Calculated properties

Task: estimate the PBEsol result for randomly distributed substitutional Os on Si sites in OsSi (Pm-3m) (defect-to-lattice-site ratio 6.1:100, corresponding to 12% of the silicon positions).
Answer: typical distance from Si to the nearest Si 2.89 Å, typical distance from Si to the nearest Os 2.46 Å and typical distance from Os to the nearest Os 2.75 Å

Q: What does PBEsol give for randomly distributed substitutional Pd on Si sites in Pd<sub>2</sub>Si (P-62m) (defect-to-lattice-site ratio 3.2:100, corresponding to 10% of the silicon positions) (remark: many defects may have changed form on relaxing)?
A: The typical distance from Si to the nearest Si is 3.47 Å, the typical distance from Si to the nearest Pd is 2.39 Å and the typical distance from Pd to the nearest Pd is 2.76 Å.